Computed values

Compound  Space group  Case  Method  Remark  Result
monoclinic hafnium oxide  P2_1/c, no. 14  Ta–N complex (Ta_{Hf}–N_{i}), charge -3, spin 1/2, about C1 symmetry, nucleus: Hf with 7 O at 2.06 to 2.20 Å, 3.38 Å from the atom with the most spin  HSE06  hardly checked against measurements for such a metal; the isotropic part lacks core polarization  ¹⁷⁷Hf A-tensor eigenvalue of smallest magnitude 8.81 MHz; principal component of A(¹⁷⁷Hf) with the second-largest magnitude 9.58 MHz; largest-magnitude principal value of the ¹⁷⁷Hf hyperfine tensor 10.5 MHz
gaseous Ir(C5Me5)(CO)2  -  name: dicarbonyl(pentamethylcyclopentadienyl)iridium  binary-encounter-Bethe (BEB) theory on G0W0 levels//ωB97X-D3(BJ)  not checked against measurements  total ionisation cross section σ_ion for 8 eV electrons 0.298 Å²; total ionisation cross section σ_ion for 10 eV electrons 1.45 Å²; total ionisation cross section σ_ion for 12 eV electrons 3.17 Å²; total ionisation cross section σ_ion for 15 eV electrons 6.59 Å²; total ionisation cross section σ_ion for 20 eV electrons 15.0 Å²; total ionisation cross section σ_ion for 30 eV electrons 27.2 Å²
LiF(100)  -  ligand transfer F* + Sn(CH3)4 → CH3* + SnF(CH3)3, which hands CH3 to a top Li atom (originally bonded to 5 F), 1.18 nm² cell  HSE06-D3(BJ)//r²SCAN+rVV10  not checked against measurements  adsorption energy before reaction (negative if bound) -0.64 eV; reaction energy at infinite separation of both reactants and products 2.43 eV; reaction energy before product desorption, relative to the separated reactants 1.83 eV; ΔE_des of the gaseous product 0.60 eV
H-adatom-decorated Sn_W in isolated 1L 2H-WSe2  -  -  r²SCAN+rVV10  the same atoms are lower as another defect; a lower bound, as the guest's own compounds aren't counted; not checked against measurements  formation energy of the neutral defect in the W-rich limit, μ_Sn from α-Sn, μ_H from H2 gas 4.47 eV; formation energy of the neutral defect in the Se-rich limit, μ_Sn from α-Sn, μ_H from H2 gas 2.85 eV
Pt substituting for Cu in amorphous Cu50Zr50  -  site-averaged  RPBE on r²SCAN geometries  not checked against measurements; a learned potential made the glass  substitutional formation energy referenced to bulk Pt and bulk Cu -1.77 eV
GaN (gallium nitride)  -  Sn–F complex (Sn_{Ga}–F_{i}), charge +1, spin 1/2, about C1 symmetry, nucleus: N with 3 Ga at 1.89 to 1.95 Å and 1 F at 2.16 Å, with the most spin  HSE06  -  spin-up minus spin-down p occupation in the atom's PAW sphere 0.543 electrons
wet-etch reaction in which liquid water breaks the Si-Si bond of silicon modeled as a Si(SiH3)(OH)2-SiH3 cluster  -  pure water, 6 explicit water molecules added, via the associative pathway  ωB97M-V/SMD//B3LYP-D4  this method missed its lab check  E_el(product complex) − E_el(separated reactants) -151.2 kJ/mol
clean wurtzite ZnO(10-10)  -  surface O atom (bonded to 3 Zn, and to Si of the adsorbate; 0.1 Å below the adsorbate-free surface's top heavy atom) beside reacted Si2H6 (split into H4Si2 (on O and Zn) and 2 × H (on Zn)), θ = 0.75 nm⁻²  r²SCAN+rVV10  other products may be lower  shortest O-Zn bond distance 2.01 angstrom; longest O–Zn bond 2.15 angstrom; distance from surface O to the bonded Si atom of the adsorbate 1.68 angstrom
nitrided SiO2 on the (0001) and (000-1) faces of 4H-SiC  -  N atom (bonded to 3 Si at 1.80 to 1.81 Å; 3.2 Å from the defect's centre; 1.0 Å into the 4H-SiC from the interface at the C face (000-1) of 4H-SiC) at interstitial H (charge -1; 0.2 Å into the amorphous SiO2 from the interface at the C face (000-1) of 4H-SiC) in a stack  r²SCAN ΔSCF on HSE06 geometries  atoms' shifts narrowly missed their lab check; one small model of the interface; atoms move off their sites  N 1s core-electron binding energy (CEBE) from the 4H-SiC VBM, with one-line calibration to experiment 396.19 eV
Ga-Zn-O in the amorphous phase (Ga:Zn at. ratio 1:2)  -  O atom (bonded to 1 Ga and 3 Zn; 3.24 Å from the defect) at interstitial H (charge +1; as a hydroxyl; nearest metals Ga at 2.2 Å, Ga at 2.4 Å, Zn at 2.5 Å, Zn at 2.7 Å and Zn at 2.9 Å)  HSE06 on r²SCAN geometries  such values missed their lab check; a learned potential made the glass  ¹⁷O C_Q -3.71 MHz
N at the coincidence interface of Rh(111) with N-terminated WC-type TaN(0001)  -  area per solute 1.00 nm², supercell with 16:13 surface cells, rotation angle 13.9°, in-plane strains in TaN of 1.5% and 1.5%  PBEsol  the same calculation in r2SCAN missed its lab check; an idealized interface, with no sites tried inside the TaN; the fracture surfaces are metastable  solute-induced change in the work of separation per solute atom in the Rice-Wang model, solute on the TaN side after fracture (negative = embrittling) -0.01 eV
hafnon (hafnium silicate)  -  F–vacancy complex (F_{O}–Va_{Si}), charge -3, atom: Hf with 7 O at 1.97 to 2.41 Å and 1 F at 2.21 Å, 2.2 Å from the defect  PBEsol ΔSCF on r²SCAN geometries  such values missed their lab check, which had only other elements; the frozen core may make Hf's shifts 10 to 20% too large  ΔE_B(Hf 4f) relative to the perfect crystal -1.16 eV
otherwise H-covered diamond(110) surface  -  reaction C2H2(g) → C2H2* (addition to dangling bonds; one C atom bonds to the bare site) at a bare C atom, an adjacent carbon terminated by hydrogen, lateral cell area 1.07 nm²  r²SCAN+rVV10  its k-points omit Γ, so the gap may be too wide  calculated band gap of the thin slab before the reaction step (surface states included) 2.32 eV; calculated thin-slab band gap including surface states at the transition state 1.64 eV; calculated E_LUMO − E_HOMO of the thin slab with the products on the surface (surface states counted) 1.96 eV
AuAl2 (purple plague)  Fm-3m, no. 225  Na substituting for Au (Na_{Au}), Δμ_i ≤ 0 and vacancy E_f ≥ 0 as the only bounds on the rich limits, no limits from other compounds  RPBE on r²SCAN geometries  not checked against measurements  solution energy of Na under Au-rich conditions, relative to bulk Na 4.25 eV; solution energy of Na under Al-rich conditions, relative to bulk Na 3.00 eV
a single Co adatom on Mo(110) with Bi in a quarter of its top layer  -  -  r²SCAN+rVV10  a lower site may have been missed; functionals disagree on its spin; the added element's arrangement is assumed  shortest distance to an Mo atom at the transition state of the lowest-barrier hop 2.38 angstrom; h_TS of the easiest hop (zero at the clean surface's outermost atom) 1.35 angstrom; atoms-in-molecules (AIM) charge at the saddle point of the minimum-barrier hop 0.08 e; abs(m_s) of the adatom from Hirshfeld partitioning, saddle point of the lowest-barrier hop 2.05 Bohr magnetons
perovskite modification of NaTaO3  -  pseudomorphic (110) layer, equibiaxial strain 0%, crystal symmetry P-1, pseudocubic axis convention a ≤ b  PBEsol  the same calculation in r2SCAN+rVV10 missed its lab check; r2SCAN+rVV10 missed a lab check of how strain shifts anatase's soft mode; the soft mode is very sensitive to the pseudopotentials  soft-mode frequency ω_s in the a direction 81 cm^-1; soft phonon frequency for polarization along b 98 cm^-1; frequency of the c-polarised soft phonon 81 cm^-1; Δε_soft/ε_ion along a 0.39; b-axis soft-mode contribution normalized to the b-axis ionic dielectric constant 0.89; soft-mode dielectric strength normalised to the sum over all polar phonons (E ∥ c) 0.63